Calculated properties

We ran r2SCAN on C15 LuRh2 [Fd-3m] and found that its reflectivity for light of wavelength 450 nm is 59 %, its reflectivity for light of wavelength 550 nm is 61 %, its reflectivity for light of wavelength 633 nm is 68 % and its reflectivity for light of wavelength 650 nm is 69 %.

We ran r2SCAN on orthorhombic Pd5GaAl2 [Pbam] and found that its reflectivity for light of wavelength 450 nm is 53 %, its reflectivity for light of wavelength 550 nm is 58 %, its reflectivity for light of wavelength 633 nm is 62 % and its reflectivity for light of wavelength 650 nm is 62 %.

We ran r2SCAN on hexagonal EuZnPH [P63mc] and found that its reflectivity for light of wavelength 450 nm is 32 %, its reflectivity for light of wavelength 550 nm is 27 %, its reflectivity for light of wavelength 633 nm is 24 % and its reflectivity for light of wavelength 650 nm is 23 %.

We ran r2SCAN on orthorhombic ScSn5 [Cmmm] and found that its reflectivity for light of wavelength 450 nm is 71 %, its reflectivity for light of wavelength 550 nm is 74 %, its reflectivity for light of wavelength 633 nm is 74 % and its reflectivity for light of wavelength 650 nm is 75 %.

We ran r2SCAN on tetragonal Y3Co2B2N3 [I4/mmm] and found that its reflectivity for light of wavelength 450 nm is 35 %, its reflectivity for light of wavelength 550 nm is 36 %, its reflectivity for light of wavelength 633 nm is 37 % and its reflectivity for light of wavelength 650 nm is 37 %.

We ran r2SCAN on tetragonal SrAg2As2 [I4/mmm] and found that its reflectivity for light of wavelength 450 nm is 42 %, its reflectivity for light of wavelength 550 nm is 40 %, its reflectivity for light of wavelength 633 nm is 41 % and its reflectivity for light of wavelength 650 nm is 41 %.

When Hf3Cu [P4/mmm] is calculated with r2SCAN, the reflectivity for light of wavelength 450 nm is 49 %, the reflectivity for light of wavelength 550 nm is 60 %, the reflectivity for light of wavelength 633 nm is 59 % and the reflectivity for light of wavelength 650 nm is 59 %.

We ran r2SCAN on tetragonal Ca4PdAg3 [P4/mmm] and found that its reflectivity for light of wavelength 450 nm is 52 %, its reflectivity for light of wavelength 550 nm is 70 %, its reflectivity for light of wavelength 633 nm is 72 % and its reflectivity for light of wavelength 650 nm is 73 %.

We ran r2SCAN on orthorhombic Nb7Mo5 [Cmmm] and found that its reflectivity for light of wavelength 450 nm is 60 %, its reflectivity for light of wavelength 550 nm is 60 %, its reflectivity for light of wavelength 633 nm is 60 % and its reflectivity for light of wavelength 650 nm is 61 %.

We ran r2SCAN on tetragonal Li4TaO5 [I4/m] and found that its reflectivity for light of wavelength 450 nm is 6 %, its reflectivity for light of wavelength 550 nm is 4 %, its reflectivity for light of wavelength 633 nm is 9 % and its reflectivity for light of wavelength 650 nm is 12 %.

We ran r2SCAN on monoclinic Sc6As2TeSe3 [C2/m] and found that its reflectivity for light of wavelength 450 nm is 28 %, its reflectivity for light of wavelength 550 nm is 23 %, its reflectivity for light of wavelength 633 nm is 19 % and its reflectivity for light of wavelength 650 nm is 19 %.

When LaPdAu11 [C2/m] is calculated with r2SCAN, the reflectivity for light of wavelength 450 nm is 52 %, the reflectivity for light of wavelength 550 nm is 58 %, the reflectivity for light of wavelength 633 nm is 61 % and the reflectivity for light of wavelength 650 nm is 62 %.